DFT results

Within r2SCAN molecular dynamics, one impact of a neutral 15 eV Ar atom on amorphous SiO2 with 4.1 Si-CH3 per nm² (incident along the normal, on a line that passes 0.98 Å from H 1.2 Å above the top and 1.54 Å from H 1.4 Å above the top, slab at 0 K, depths below the host's highest atom, negative above it) (remark: the total energy wasn't well conserved; one trajectory, not a mean; a learned potential made the glass) is found to have a projectile KE after 49.3 fs of 3.25 eV, a projectile KE after 70.7 fs of 0.91 eV, a projectile KE after 167.8 fs of 1.69 eV, a projectile KE after 251.4 fs of 1.59 eV, a projectile KE after 341.1 fs of 0.62 eV and a projectile KE after 503.1 fs of 0.10 eV.
One impact of a neutral 25 eV Ar atom on hydroxylated monoclinic HfO2(-111), with 2.3 terminal OH and 2.3 bridging OH per nm², after 4.6 exchanges per nm² of OH for F (incident along the normal, aimed at a point 0.1 Å from the highest Hf atom, on a line that passes 1.88 Å from F 0.6 Å above the top and 0.10 Å from Hf 0.4 Å below the top, slab at 0 K, at the moment of the greatest force on the projectile) was studied in r2SCAN molecular dynamics (remark: the total energy wasn't well conserved; one trajectory, not a mean), where its projectile kinetic energy Ek equals 1.19 eV.
Within r2SCAN molecular dynamics, one impact of a neutral 35 eV Ar atom on bare a-InGaZnO4 (incident along the normal, aimed at a point 0.1 Å from the middle of the widest gap between the top atoms, on a line that passes 1.13 Å from O 1.8 Å below the top and 1.83 Å from Zn 2.4 Å below the top, slab at 0 K, depths below the host's highest atom, negative above it) (remark: one trajectory, not a mean; a learned potential made the glass) is found to have a projectile KE after 1 fs of 35.02 eV, a projectile KE after 6 fs of 34.86 eV, a projectile KE after 11 fs of 33.58 eV, a projectile KE after 16.3 fs of 28.63 eV, a projectile KE after 22.1 fs of 22.61 eV and a projectile KE after 28.5 fs of 18.64 eV.
One impact of a neutral 25 eV Ar atom on β-Si3N4(0001) (6.0 NH2/nm², 6.0 NH/nm²) after adding 2.7 HCl/nm² (incident along the normal, aimed at a point 0.1 Å from the highest Si atom, on a line that passes 1.66 Å from H 4.3 Å above the top and 1.73 Å from N 3.3 Å above the top, slab at 0 K, depths below the host's highest atom, negative above it) was studied in r2SCAN molecular dynamics (remark: the total energy wasn't well conserved; one trajectory, not a mean), where its projectile KE after 335.2 fs equals 1.85 eV.
One impact of a neutral 25 eV Ne atom on (2×1)-reconstructed silicon (100) surface with one fluorine atom bonded to each dimer atom (incident along the normal, aimed at a point 0.1 Å from the highest Si atom, on a line that passes 0.59 Å from F 1.5 Å above the top and 0.10 Å from Si at the top, slab at 0 K, depths below the host's highest atom, negative above it) was studied in r2SCAN molecular dynamics (remark: one trajectory, not a mean), where its projectile KE after 0.8 fs equals 24.98 eV, its projectile KE after 5.1 fs equals 24.76 eV, its projectile KE after 9.3 fs equals 21.48 eV, its projectile KE after 13.4 fs equals 9.32 eV, its projectile KE after 15.9 fs equals 6.57 eV and its projectile KE after 23.6 fs equals 6.41 eV.
Within r2SCAN molecular dynamics, one impact of a neutral 25 eV Ar atom on initially bare TiN(100), after 2.8 exchanges per nm² of N for 3 Cl (incident along the normal, aimed at a point 0.1 Å from the highest Ti atom, on a line that passes 0.10 Å from Ti at the top and 0.09 Å from N 1.9 Å below the top, slab at 0 K, depths below the host's highest atom, negative above it) (remark: one trajectory, not a mean) is found to have a projectile KE after 1.2 fs of 25.02 eV, a projectile KE after 7.1 fs of 25.03 eV, a projectile KE after 13 fs of 24.98 eV, a projectile KE after 18.9 fs of 24.12 eV, a projectile KE after 26.2 fs of 12.95 eV and a projectile KE after 28.8 fs of 4.90 eV.
Within r2SCAN molecular dynamics, one impact of a neutral 25 eV Ar atom on bare α-Al2O3(0001) (incident along the normal, aimed at a point 0.1 Å from the highest Al atom, on a line that passes 0.10 Å from Al at the top and 1.61 Å from O 0.1 Å below the top, slab at 0 K, depths below the host's highest atom, negative above it) (remark: one trajectory, not a mean) is found to have a projectile KE after 1.2 fs of 25.03 eV, a projectile KE after 7.1 fs of 25.08 eV, a projectile KE after 13 fs of 25.08 eV, a projectile KE after 18.9 fs of 23.49 eV, a projectile KE after 26.3 fs of 5.39 eV and a projectile KE after 65.4 fs of 1.27 eV.
Within r2SCAN molecular dynamics, one impact of a neutral 25 eV Ar atom on clean monoclinic ZrO2(-111) surface (incident along the normal, aimed at a point 0.1 Å from the highest Zr atom, on a line that passes 1.71 Å from O at the top and 0.10 Å from Zr 0.9 Å below the top, slab at 0 K, depths below the host's highest atom, negative above it) (remark: one trajectory, not a mean) is found to have a projectile KE after 1.2 fs of 25.02 eV, a projectile KE after 7.1 fs of 25.03 eV, a projectile KE after 13 fs of 24.94 eV, a projectile KE after 18.9 fs of 23.96 eV, a projectile KE after 24.9 fs of 16.99 eV and a projectile KE after 30.2 fs of 2.22 eV.
Within r2SCAN molecular dynamics, one impact of a neutral 25 eV Ar atom on bare Cu(100) (incident along the normal, on a line that passes 0.95 Å from Cu at the top and 1.75 Å from Cu at the top, slab at 0 K, depths below the host's highest atom, negative above it) (remark: one trajectory, not a mean) is found to have a projectile KE after 1.2 fs of 25.03 eV, a projectile KE after 7.1 fs of 24.98 eV, a projectile KE after 13 fs of 24.78 eV, a projectile KE after 19 fs of 23.73 eV, a projectile KE after 25.3 fs of 17.79 eV and a projectile KE after 29.9 fs of 9.41 eV.